Within ωB97X-D3(BJ), gaseous CuCl(CO)⁻ (doublet, anion of: carbonylchlorocopper) is found to have a distance between Cu and Cl of 2.164 Å, a distance between Cu and C of 1.861 Å and a θ_C-Cu-Cl of 171 °.
wurtzite AlN with Zr on 6.25% of the cation sites and compensating vacancies on 2.08% of the cation sites ((0001) film at -2% biaxial strain, one quasi-random Al44Zr3N48 cell) was studied in r2SCAN+rVV10 (remark: this method missed its lab check), where its k_t^2 equals 10.1 %.
Within ωB97X-D3(BJ), gaseous HfI4⁺ (doublet, cation of: hafnium tetraiodide) is found to have a min. Hf-I distance (centre to ligand) of 2.596 Å, a longest Hf(center)–I(ligand) distance of 2.700 Å, an I-Hf-I bond angle (min.) of 74 ° and a widest I–Hf–I angle of 116 °.
Within r2SCAN + SOC + Boltzmann transport, rhenium nitride (Re3N) (space group P-6m2) (remark: the same calculation in r2SCAN missed its lab check) is found to have a ρ_a(295 K), phonon-limited of 17.7 uOhm cm, a ρ_c(295 K), phonon-limited of 11.8 uOhm cm and a directionally averaged electron-phonon resistivity at 295 K of 15.2 uOhm cm.
The reaction GeH3C4H9(g) → GeH2C4H9* + H* (dissociative adsorption) at the two atoms of one dimer (bare Si and bare Si) on otherwise Cl-saturated Si(001)(2×1) (in-plane supercell area 2.36 nm²) was studied in transition-state theory on rev-vdW-DF2//r2SCAN+rVV10 (remark: r2SCAN+rVV10 missed its lab check on barriers), where its log10 of the rate constant in s⁻¹ from the adsorbed state at 400 °C equals 10.9, its log10 of the rate constant in s⁻¹ from the adsorbed state at 600 °C equals 11.3, its log10 of the rate constant in s⁻¹ from the adsorbed state at 800 °C equals 11.6 and its log10 of the rate constant in s⁻¹ from the adsorbed state at 1000 °C equals 11.9.
the gas-phase reaction Si(NMe2)3(O2CH) → SiH(NMe2)3 + CO2 was studied in transition-state theory on ωB97M-V//PBE0-D3(BJ) (remark: not checked against measurements), where its log10(k∞/s⁻¹) at 200 °C equals -12.6, its log10(k∞/s⁻¹) at 300 °C equals -8.2 and its log10(k∞/s⁻¹) at 400 °C equals -5.0.
Within rev-vdW-DF2, the reaction Al(Cp)* → Al* + (Cp)* on Al/Rh-terminated RhAl(110) (remark: DFT didn't follow the whole path) is found to have a TS Al···C distance (bond cleavage) of 2.56 Å, an imaginary frequency of the transition state (magnitude, rigid slab) of 81 cm^-1, a q_Bader(ads) at the TS of 0.71 e and an E_ZPE(TS) − E_ZPE(IS) of -0.08 eV.
Within PBEsol (partly with r2SCAN force constants) + T-matrix and Boltzmann transport, Li on In's site in zinc-blende InP (space group F-43m) (charge -2, no free-carrier scattering, 1e20 defects/cm³, 300 K, relaxation-time approximation) (remark: the same calculation in r2SCAN missed its lab check on dopants that give free carriers; the defect's scattering is probably a little low; the change in the bonds probably reaches beyond the atoms calculated) is found to have a frequency below which phonons carry 50% of the heat of 0.95 THz and a phonon mean free path at 50% cumulative thermal conductivity of 440 nm.
Within ωB97M-V//r2SCAN+rVV10, the reaction HfCp2Me2 → Hf(C5H5)2Me* + Me* (HfCp2Me2 = bis(cyclopentadienyl)dimethylhafnium) on amorphous Al2O3 surface with an OH density of 7.2 nm⁻² (in-plane cell area 1.11 nm²) (remark: not checked against measurements; one patch of a glass that a learned potential made; other bonds change too; the slab has a lower form) is found to have an energy change from isolated reactants to adsorbed products, surface annealed of -1.60 eV.
the gas-phase reaction Ga(NMe2)3 + NH3 → Ga(NH2)(NMe2)2 + HNMe2 was studied in PBE0-D3(BJ) (remark: not checked against measurements; the saddle lies below the separated products; the barrier from the reactants' complex may be much higher), where its apparent enthalpy barrier of the single step at 298 K, relative to infinitely separated reactants equals -9.8 kJ mol⁻¹ and its ΔS‡ (298 K, 1 bar), one step, relative to separated reactants equals -148 J/(mol K).
Within CCSD(T)//ωB97X-D3(BJ), the IrOF2⁺ + O + 2e⁻ channel in electron ionization of gaseous IrO2F2 (remark: not checked against measurements; some of this molecule's thresholds have a large triples correction) is found to have a thermochemical onset at 0 K of 13.55 eV.
A C atom (in C2H6GaO3; bonded to 2 H, O and Ga) of the adsorbed product of the step O-GaMe2* + O3 → O-GaMe(CH2-OOOH)* (earlier: GaMe3 binds at O-H and loses Me as CH4) on silanol-terminated SiO2 (α-cristobalite, (101) face) with 4.9 single ≡Si–OH sites per nm² (θ = 0.61 nm⁻²) was studied in HSE06 ΔSCF on r2SCAN+rVV10 geometries (remark: its lab check passed, but had no case like this; the product may have lower forms), where its C 1s core ionization energy (relative to the vacuum level of the surface with no adsorbate, calibrated using one experimental peak) equals 290.82 eV.
N on O's site in amorphous In-Ga-Zn oxide (In:Ga:Zn = 1:2:1) (at an O site originally bonded to Ga at 1.85 Å, Zn at 1.94 Å, In at 2.27 Å, Fermi level at the conduction band minimum, against ½N2 and ½O2) was studied in r2SCAN (remark: a learned potential made the glass; not checked against measurements, and a related check on crystals missed; a single hole may be bound too weakly; one site in one model), where its defect formation energy E^f[X^q] for q = 0 equals 4.30 eV.
A native silicon interstitial in 4H-SiC (spin state with total moment 1 μB for defect charge +3 and 0 μB for defect charge +2) was studied in HSE06 + one-dimensional multiphonon theory (remark: one charge is never the lowest (negative U); other routes probably dominate; the repulsion is overstated; such values missed their lab check badly, and real capture can be far faster), where its direct NMP hole capture cross section, 300 K, charge state +2 equals 7.5e-24 cm², its direct NMP hole capture cross section, 450 K, charge state +2 equals 4.4e-23 cm², its nonradiative hole capture coefficient at 300 K, direct multiphonon emission, for a centre initially in charge state +2 equals 6.8e-17 cm³/s and its thermal activation energy of σ_p near 300 K, hole capture by the defect in charge state +2 equals 0.12 eV.
Within ωB97M-V//PBE0-D3(BJ), the gas-phase reaction MoF5(NiPr2) → MoF5 + NiPr2 (remark: not checked against measurements; unsure, as CCSD(T) disagrees) is found to have a BDE at 298 K of 173.7 kJ mol⁻¹, a ΔG_rxn at 298 K and 1 bar of 110 kJ mol⁻¹, a ΔG_rxn at 500 K and 1 bar of 66 kJ mol⁻¹ and a ΔG_rxn at 700 K and 1 bar of 24 kJ mol⁻¹.
An O atom (neighbours Ga at 1.82 Å (which has 4 O), Ga at 1.93 Å (6 O), Ga at 1.98 Å (4 O); 2.76 Å from the defect) at interstitial H (charge -1; as H on metal; nearest metals Ga at 1.7 Å, In at 2.0 Å, Ga at 3.1 Å, Ga at 3.2 Å and Ga at 3.2 Å) in non-crystalline In-Ga oxide of metal composition In:Ga = 1:5 was studied in LAK ΔSCF on r2SCAN geometries (remark: not checked against measurements; a learned potential made the glass; usually not the lowest form at this charge; includes a lasting rearrangement of the glass; without the cell's charged background, about 0.2 eV higher per unit of positive charge), where its core-electron binding energy shift ΔCEBE of O 1s from the O mean in the defect-free film equals -0.80 eV.
Within r2SCAN, an In atom (bonded to 5 O; to 6 O without the defect; 2.42 Å from the defect) at an O vacancy (charge 0; the missing O was bonded to 3 In; nearest metals In at 1.9 Å, In at 2.1 Å, In at 2.4 Å, Ga at 3.3 Å and Ga at 3.6 Å) in a-InGaZnO4 at a low density of 4.75 g/cm³ (remark: not checked against measurements; a learned potential made the glass; with the core hole its sign may differ) is found to have an initial-state chemical shift of the In 1s binding energy from its mean in the defect-free film of 0.35 eV and a defect-induced initial-state shift in the In 1s binding energy of the same atom of 0.68 eV.
The reaction N-H* + MoCp2H2 → N-MoH2(C5H5)* + CpH (MoCp2H2 = bis(cyclopentadienyl)dihydridomolybdenum) on amorphous Si3N4 with 4.3 NH2 and 4.3 NH per nm² (1.16 nm² cell) was studied in optB88-vdW//r2SCAN+rVV10 (remark: not checked against measurements; its edge-sharing tetrahedra may be unusually reactive; one patch of a glass that a learned potential made; the slab has a lower form), where its ΔE_rxn (separated reactants → adsorbed products) equals 0.27 eV, its E(separated products) − E(separated reactants) equals 1.50 eV, its reaction energy from the separated reactants to the separated products, with the surface annealed equals 1.15 eV and its desorption energy of the gaseous by-product equals 1.24 eV.
the reaction C2H2* → 2 CH* on Rh(111) precovered with 15.9 Zn per nm² (1.01 nm² cell) was studied in rev-vdW-DF2 (remark: the saddle has no imaginary mode on a rigid slab), where its stretched C–C distance of the dissociating bond in the transition state equals 2.57 Å, its q_Bader(ads) at the TS equals -1.36 e and its E_ZPE(TS) − E_ZPE(IS) equals -0.10 eV.
the gas-phase reaction Bi(OtBu)3 + H2O → Bi(OH)(OtBu)2 + tBuOH was studied in transition-state theory on ωB97M(2)//PBE0-D3(BJ) (remark: not checked against measurements; the barrier from the reactants' complex may be much higher), where its lg(k′/s⁻¹) at 200 °C and 100 Pa coreactant partial pressure, pseudo-first-order equals -1.5, its lg(k′/s⁻¹) at 300 °C and 100 Pa coreactant partial pressure, pseudo-first-order equals -0.9 and its lg(k′/s⁻¹) at 400 °C and 100 Pa coreactant partial pressure, pseudo-first-order equals -0.5.
Within optB88-vdW//rev-vdW-DF2, the reaction Al(CH2CHCH2)(N(CH3)2)* → Al(N(CH3)2)* + CH2CHCH2* on Al/Ir-terminated IrAl(110) (remark: this method puts whole depositions too far uphill) is found to have a reaction energy relative to isolated adsorbed species, without coadsorbate interactions of -0.26 eV.
Within PBEsol, Ag at the Σ3 (112)[1-10] symmetric tilt grain boundary in bcc Mo (one solute atom per 0.73 nm²) (remark: the same calculation in r2SCAN missed its lab check) is found to have an E_seg at the most favorable segregation site, relative to a substitutional site in bulk Mo (negative if bound) of -0.37 eV.
a free-standing (001) film of 6 cation layers cut from polar orthorhombic (Pca21) Hf0.5Zr0.5O2 (polar axis c, Hf and Zr in alternate planes, with 1 × (F⁻ added on the positive face and O replaced by F on the negative face) per 26 Å² cell) was studied in r2SCAN+rVV10 (remark: not checked against measurements), where its average bond length d_avg of F coordinated to 2 metal atoms at the surface with positive polarization charge equals 2.28 Å, its average Bader charge of 2-fold coordinated F on the positive polar surface equals -0.78 e, its average bond length d_avg of O coordinated to 2 metal atoms at the surface with positive polarization charge equals 1.98 Å, its average Bader charge of 2-fold coordinated O on the positive polar surface equals -1.27 e, its average bond length d_avg of O coordinated to 4 metal atoms at the surface with positive polarization charge equals 2.19 Å and its average Bader charge of 4-fold coordinated O on the positive polar surface equals -1.35 e.
Within rev-vdW-DF2 on r2SCAN+rVV10 geometries, one HCl molecule in a-Si:H with 10 at.% H (H12Si108 model) (most stable location in one simulation box, center-to-nearest-atom distance in undisturbed glass: 2.52 Å, shortest contact: Cl···H 2.56 Å) (remark: not checked against measurements; a learned potential made the glass; for the intact gas, which may also react with the glass) is found to have an insertion energy (from the gas phase, negative when bound) of -0.42 eV.
Within RPBE//rev-vdW-DF2, the reaction Ta((CH3)3CN)(N(CH3)2)3* → Ta(N(CH3)2)3* + (CH3)3CN* on Al-terminated Al3Ta(110) (remark: the reactant is unbound in this method, so this means little) is found to have an energy barrier for the surface reaction from the adsorbed initial state of 1.59 eV.
adsorbed CH3CH2CH2C on Si-terminated NbSi2(10-12) was studied in rev-vdW-DF2, where its nearest-neighbour C_ads–Si_surf distance equals 1.84 Å, its nearest-neighbour C_ads–Nb_surf distance equals 2.31 Å and its longest C-C bond length in the adsorbate equals 1.53 Å.
An O atom (bonded to 4 Zn at 1.96 to 2.07 Å) in amorphous oxide with a metal composition of In:Ga:Zn = 1:1:4 (pristine, quenched model 4) was studied in r2SCAN with semicore states (remark: such values missed their lab check; a learned potential made the glass), where its ¹⁷O quadrupole coupling constant (C_Q) equals 1.63 MHz.
Ti substituting for one Ru atom 0.8 Å beneath the stepped Ru(10-15) surface was studied in RPBE on rescaled rev-vdW-DF2 geometries (remark: the same calculation in rev-vdW-DF2 missed its lab check on pure metals), where its substitution energy of Ti for Ru relative to bulk Ti and bulk Ru equals -1.51 eV and its ΔE_seg (this site minus the equivalent site at 3.9 Å depth) equals -0.34 eV.
loss of one N atom from adsorbed CH3N to the surface, forming CH3* and N*, on Si-terminated WSi2(112) in the tetragonal phase was studied in harmonic transition-state theory on rev-vdW-DF2 (remark: this method missed its lab check on barriers), where its log10 of the rate constant of the forward reaction in s⁻¹ at 200 °C equals -6.1, its log10 of the rate constant of the forward reaction in s⁻¹ at 300 °C equals -2.5, its log10 of the rate constant of the forward reaction in s⁻¹ at 400 °C equals 0.0 and its log10 of the site-normalized backward rate constant in s⁻¹ at unit coverages, 300 °C equals -10.7.
Within r2SCAN+rVV10, an M-phase (P21/c) ZrO2 (111) film with 3 layers of metal ions and vacuum on both sides (H2O coverage of 4 per 49 Å² on each side) (remark: not checked against measurements) is found to have a mean metal–ligand bond distance ⟨d⟩ in metal layer 1 numbered from the surface and averaged over the two faces of 2.143 Å and a mean metal–ligand bond distance ⟨d⟩ in metal layer 2 numbered from the surface and averaged over the two faces of 2.138 Å.
Within RPBE//rev-vdW-DF2, OH* on Co/Si-terminated CoSi(100) (slab cell with a surface area of 1.17 nm²) (remark: not checked against measurements) is found to have an adsorbate formation energy averaged over the layer, 0.9 nm⁻², with chemical potentials set by H2O(g) and H2(g) of -0.54 eV, an adsorbate formation energy averaged over the layer, 3.4 nm⁻², with chemical potentials set by H2O(g) and H2(g) of -0.49 eV and an adsorbate formation energy averaged over the layer, 5.1 nm⁻², with chemical potentials set by H2O(g) and H2(g) of -0.45 eV.
Within rev-vdW-DF2//r2SCAN+rVV10, the reaction benzaldehyde → C7H5O* + H* (by C-H scission, with the H going to the surface's N) on bare TiN(100) (1.16 nm² cell) (remark: r2SCAN+rVV10 missed its lab check on barriers) is found to have an activation energy from the adsorbed state of 1.93 eV and a transition-state energy relative to the separated reactants of 0.06 eV.